First-principles data

o-hafnium(IV) oxide (space group Pca2₁), N–Sr complex (NO–SrHf), net charge 0, electron spin 1/2, host O site with 3 bonds to Hf averaging 2.10 Å, symmetry close to C1 by PBEsol on HSE06 geometries (remark: the electron may be partly the host's own) => summed spin population Σρ(Hf) 0.02 electrons, summed spin population Σρ(N) 0.67 electrons, summed spin population Σρ(O) 0.31 electrons, summed spin population Σρ(Sr) 0.00 electrons